Computed values

formula  symmetry  system  theory  remark  result  observed
Ge2Mg2SeS2Te  Cm  -  PET-MAD-S 1.6 (machine-learned potential)  -  formation energy from the elements -0.75 eV/atom  -
L12 Ni3Sn  Pm-3m, No. 221  Ag substitutional on Sn (Ag_Sn), 1 out of 8  SCAN+rVV10  -  near-Fermi-level density of states (DOS, window half-width ≈ 0.4 eV) 0.964 states/eV per atom  -
intermetallic Cd4La3GdPd8  R-3m, No. 166  -  MACE-MPA-0 (machine-learned potential)  -  GH 25.01 GPa; VRH-averaged elastic modulus E 66.46 GPa; c11 112.7 GPa; c12 56.48 GPa; c13 44.42 GPa; c33 79.59 GPa  -
Ba2ZrTaO6  Fm-3m  -  WC  -  near-Fermi-level density of states (DOS, window half-width ≈ 0.4 eV) 0.197 states/eV per atom  -
plutonium ruthenium silicide PuRu2Si2  I4/mmm, No. 139  Ge substitutional on Si (Ge_Si), 1 out of 10  hybrid DFT (HSE06)  doubtful: it includes the strain energy of another functional's geometry  substitution energy 0.61 eV  -
strontium magnesium copper arsenide Sr3Mg2Cu2As4  P-3m1, No. 164  In substitutional on Mg (In_Mg), 1 out of 8  DFT (PBEsol)  -  substitution energy 1.52 eV  -
cesium gold cadmium oxide Cs2AuCdO  P21/m, No. 11  -  r2SCAN+D3(BJ)  -  near-Fermi-level density of states (DOS, window half-width ≈ 0.2 eV) 0.178 states/eV per atom  -
Ge11Si  R3, No. 146  neutral Ge vacancy (V_Ge) (site 6 of 7), 48-atom host supercell, Si-rich regime  DFT (PBEsol)  -  energy of formation 2.28 eV  -
calcium bismuth fluoride Ca2BiF  P21/c, No. 14  (110) surface, 10.6 Å slab  DFT-LDA  doubtful: it includes the strain energy of another functional's geometry  specific surface energy 0.71 J/m^2  -
rutile HfO2  P42/mnm  (001) surface, 4.8 Å film  LAK  -  electron affinity (EA) 2.24 eV  HfO2 (phase not stated): electron affinity 2.7 eV
intermetallic LaTi2Ga4  I4/mmm, No. 139  -  DFT (r2SCAN)  -  formation energy from the elements -0.54 eV/atom  -
ZnTiSiO5  Cc  Cd substituting for Zn, 1 in 4  DD-r2SCANH  -  calculated widest gap in the density of states around EF 5.829 eV; calculated energy separation between the highest filled and lowest empty states 5.829 eV  -
intermetallic Fe5Co3PdNi  P4mm, No. 99  -  SevenNet-l3i5 (machine-learned potential)  without LO-TO splitting  highest-frequency Γ mode without LO–TO splitting 335 cm⁻¹  -
SrLa2RuO6  R-3  neutral O vacancy, 30-atom cell  HSE12s  -  calculated widest gap in the density of states around EF 2.225 eV; calculated energy separation between the highest filled and lowest empty states 2.225 eV; net spin magnetisation per cell 4 Bohr magnetons; highest spin magnetic moment among all atomic sites 1.687 Bohr magnetons  -
PbSnSTe  P1, No. 1  I substitutional on Te (I_Te) (next to 2 Pb and 4 Sn), 1 out of 8  DFT (PBEsol)  -  lattice parameter a 4.256 angstrom; b-axis lattice constant 7.377 angstrom; lattice parameter c 7.667 angstrom; ⟨dNN⟩ (dopant site, 6-fold coordination) 3.306 angstrom; relative change in mean atomic volume 0.632 %  -
SrLa2S2F4  I4/mmm, No. 139  -  hybrid DFT (HSE06)  -  volume 18.1 A^3/atom  -
intermetallic CaCuBi  P31m, No. 157  neutral Bi-on-Ca antisite defect (Bi_Ca), 27-atom host supercell  DFT (PBEsol)  -  near-Fermi-level density of states (DOS, window half-width ≈ 0.4 eV) 0.234 states/eV per atom  -
intermetallic Ta2RuFe3  P63/mmc, No. 194  neutral Ta-on-Ru antisite defect (Ta_Ru), 36-atom host supercell  PBEsol+DMFT  -  largest screened d-shell local moment in the paramagnetic phase 0.705 Bohr magnetons; largest unscreened (instantaneous) d-shell local moment 1.969 Bohr magnetons  -
calcium lanthanum tantalum oxide Ca2LaTaO6  C2/m, No. 12  (010) surface, 11.7 Å slab  r2SCAN+D3(BJ)-ATM  -  ionisation energy 5.60 eV  -
intermetallic Hf2Pt9Ga  P4/mmm, No. 123  neutral Hf vacancy (V_Hf), 24-atom host supercell  DFT (PBEsol)  -  near-Fermi-level density of states (DOS, window half-width ≈ 0.4 eV) 0.632 states/eV per atom  -
intermetallic PdAu9Ag2  P4/mmm, No. 123  -  DFT (r2SCAN)  -  lattice parameter a 4.113 angstrom; lattice parameter c 12.22 angstrom  -
Zr6RuBi2  P31m  Hf substituting for Zr (14-fold site), 1 in 18  hybrid DFT (HSE06)  -  near-Fermi-level density of states (DOS, window half-width ≈ 0.4 eV) 0.670 states/eV per atom  -
Mo6PtNi  P4/mmm  Re substituting for Mo (next to 8 Mo and 4 Ni), 1 in 24  DFT (r2SCAN)  -  substitution energy -0.48 eV  -
CoNi2Ga  P4/mmm  -  SCAN  -  near-Fermi-level density of states (DOS, window half-width ≈ 0.4 eV) 0.549 states/eV per atom; degree of spin polarisation around EF -43.97 %; highest spin magnetic moment among all atomic sites 1.721 Bohr magnetons  -